compound  symmetry  method  remark  net magnetization [μB/atom]
Li5TiN3  Imm2  r2SCANh  -  0.00
BaSr2BiI3  P4/mmm  DFT-HSE06  -  0.00
Ta4Co3Au2  I4/mmm  DFT-r2SCAN  the magnetic order is undecided  0.64
K2C2O4·H2O  C2/c  r2SCAN+rVV10  -  0.00